Compound & Symmetry & System & Functional & Remark & Result \\
\hline
CsTe2O6 & Fd-3m, #227 & - & TM & - & density of states within about 0.4 eV of the Fermi level 0.060 states/eV per atom \\
Nb9Bi2S16 & Cm, #8 & close pair & optB88-vdW & - & density of states within about 0.4 eV of the Fermi level 0.501 states/eV per atom \\
Fe3Co2Pt7Ni2 & P4/mmm, #123 & - & DFT (PBEsol) & - & density of states within about 0.4 eV of the Fermi level 1.103 states/eV per atom; spin polarisation near the Fermi level -32.43 %; shear modulus (Hill average) 115.4 GPa; Young's modulus (Hill average) 299.2 GPa; elastic constant C11 455.4 GPa; elastic constant C12 110.5 GPa \\
Mg2Ga9Al & P4/mmm & neutral Mg vacancy, 24-atom cell & SCAN+rVV10 & - & density of states within about 0.4 eV of the Fermi level 0.358 states/eV per atom \\
ZrCu2Ga & Fm-3m, #225 & Si_Ga defect, 1 in 8 & BEEF-vdW & - & density of states within about 0.4 eV of the Fermi level 0.326 states/eV per atom \\
ordered Ta2.75Nb0.25Cr & Pm-3m, #221 & - & DFT (PBEsol) & - & density of states within about 0.4 eV of the Fermi level 1.193 states/eV per atom; energy of mixing from Nb3Cr and Ta3Cr in the Fm-3m structure -6.331 meV/atom \\
Sc4AuCu2Ga & R-3m, #166 & Zn_Au defect, 1 in 4 & DFT (PBEsol) & - & density of states within about 0.4 eV of the Fermi level 0.785 states/eV per atom \\
TiTaNbRu3 & P4mm, #99 & - & vdW-DF-cx & - & density of states within about 0.4 eV of the Fermi level 0.755 states/eV per atom \\
Hf3Co & Cmcm & - & DFT (PBEsol) & - & density of states within about 0.4 eV of the Fermi level 1.151 states/eV per atom \\
Pd5Cu2Sb & C2/m, #12 & neutral V_Cu defect, 32-atom cell & r2SCAN+SOC & - & density of states within about 0.4 eV of the Fermi level 0.396 states/eV per atom \\
Sr2Fe3O3S2 & Pbam, #55 & Cl_S defect, 1 in 8 & DFT (r2SCAN) & - & density of states within about 0.4 eV of the Fermi level 0.207 states/eV per atom; spin polarisation near the Fermi level -86.91 %; net spin moment of the cell 47 μB; largest spin moment on one atom 3.464 μB \\
Sc3PtNi2 & P4/mmm, #123 & - & DFT (PBEsol) & - & density of states within about 0.4 eV of the Fermi level 0.658 states/eV per atom \\
ordered Hf0.4Zr0.6Se1.4Te0.6 & P1, #1 & Sb_Se defect (site 4 of 7), 1 in 14 & rev-vdW-DF2 & - & density of states within about 0.4 eV of the Fermi level 0.251 states/eV per atom \\
Hf2Ti3CN4 & I4mm, #107 & Zr_Hf defect (next to 1 C and 5 N), 25% Zr & DFT-LDA & - & density of states within about 0.4 eV of the Fermi level 0.369 states/eV per atom \\
YNi2GeP & I4mm, #107 & neutral V_Ge defect, 25-atom cell & DFT-LDA & - & density of states within about 0.4 eV of the Fermi level 0.609 states/eV per atom \\
Ti2GaN MAX phase & - & Pb_Ti defect, 1 in 16 & r2SCAN+SOC & - & density of states within about 0.4 eV of the Fermi level 0.431 states/eV per atom \\
SrIr4Zn8 & C2/m & neutral Ir vacancy, 26-atom cell & DFT (r2SCAN) & - & density of states within about 0.4 eV of the Fermi level 0.373 states/eV per atom \\
SrAu3Ge & C2/m, #12 & neutral Sr_i defect, 30-atom cell & r2SCAN+SOC & doubtful: the average over energy may be far from the value at the Fermi level itself, and can even change the other way & density of states within about 0.4 eV of the Fermi level 0.363 states/eV per atom \\
Ta2N & P-31m & - & WC & - & density of states within about 0.4 eV of the Fermi level 0.374 states/eV per atom \\
TiPtCu4 & F-43m, #216 & Sc_Ti defect, 1 in 4 & DFT-LDA & - & density of states within about 0.4 eV of the Fermi level 0.504 states/eV per atom \\
Nb3VRu4 & P4/mmm, #123 & neutral Vac_Nb defect (14-fold site), 32-atom cell & hybrid DFT (HSE06) & - & density of states within about 0.4 eV of the Fermi level 0.534 states/eV per atom \\
La2Ag2Al3 & C2/m & Si substituting for Al (5-fold site), 1 in 12 & SG4 & - & density of states within about 0.4 eV of the Fermi level 0.623 states/eV per atom \\
Ba2TiNbO6 & P4/mmm, #123 & neutral V_O defect (next to 1 Nb and 1 Ti), 30-atom cell & DFT (r2SCAN) & - & density of states within about 0.4 eV of the Fermi level 0.302 states/eV per atom \\
YAu2Si2 & I4/mmm & - & TM & - & density of states within about 0.4 eV of the Fermi level 0.251 states/eV per atom \\
La3Rh7Au2 & C2/m, #12 & - & r2SCAN+D3(BJ) & - & density of states within about 0.4 eV of the Fermi level 0.712 states/eV per atom \\
Ba3ScNb2O9 & P-3m1, #164 & neutral V_Nb defect, 30-atom cell & optPBE-vdW & - & density of states within about 0.4 eV of the Fermi level 0.687 states/eV per atom \\
Ag3Al5 & P2/m, #10 & neutral Al_i defect, 32-atom cell & DFT (r2SCAN) & - & density of states within about 0.4 eV of the Fermi level 0.275 states/eV per atom \\
rock salt indium phosphide & - & Ag_In defect, 1 in 16 & DFT (r2SCAN) & - & density of states within about 0.4 eV of the Fermi level 0.423 states/eV per atom \\
LaMnRhGe2 & I-4m2 & neutral Rh vacancy, 30-atom cell & DFT (r2SCAN) & - & density of states within about 0.4 eV of the Fermi level 0.482 states/eV per atom; spin polarisation near the Fermi level 5.01 %; largest spin moment on one atom 3.509 μB \\
ordered TiNbGe3.5Si0.5 & C2, #5 & neutral V_Nb defect (next to 8 Ge and 2 Si), 24-atom cell & vdW-DF3-opt1 & - & density of states within about 0.4 eV of the Fermi level 0.394 states/eV per atom \\
HfMoGa6 & P4/mmm, #123 & neutral Hf_Ga defect (next to 8 Ga and 4 Hf), 32-atom cell & DFT (r2SCAN) & - & density of states within about 0.4 eV of the Fermi level 0.380 states/eV per atom \\
CrCo3 & P4/mmm, #123 & neutral V_Cr defect, 32-atom cell & DFT (r2SCAN) & doubtful & density of states within about 0.4 eV of the Fermi level 0.862 states/eV per atom; spin polarisation near the Fermi level -34.68 %; net spin moment of the cell 44.65 μB; largest spin moment on one atom 2.798 μB \\